DFT results

We ran PBEsol on HSE06 geometries on Ru on Zr's site in monoclinic ZrO2 [P21/c] (charge +1, spin 3/2, about C1 symmetry, nucleus: O with 1 Ru at 1.91 Å and 2 Zr at 2.26 to 2.27 Å, 1.91 Å from the atom with the most spin) and found that its ¹⁷O A_iso is -2.40 MHz, its electron–nuclear dipolar coupling constant T for ¹⁷O (A∥ = A_iso + 2T) is 6.54 MHz, its ¹⁷O quadrupole coupling constant is -4.35 MHz and its Voronoi spin population of the atom is 0.248 electrons.
We ran HSE06 hybrid DFT on S on O's site next to Si on Hf's site in monoclinic HfO2 [P21/c] (charge -1, spin 1/2, on the O site with 4 Hf at a mean 2.20 Å, about C1 symmetry, nucleus: O with 3 Hf at 2.08 to 2.15 Å, 2.72 Å from the atom with the most spin) (remark: this charge is never the stable one) and found that its ¹⁷O A_iso is -35.9 MHz, its electron–nuclear dipolar coupling constant T for ¹⁷O (A∥ = A_iso + 2T) is -3.20 MHz, its ¹⁷O quadrupole coupling constant is 0.95 MHz, its asymmetry parameter η is 0.27, its Voronoi spin population of the atom is 0.044 electrons and its integrated s spin density inside the atomic PAW sphere is 0.004 electrons.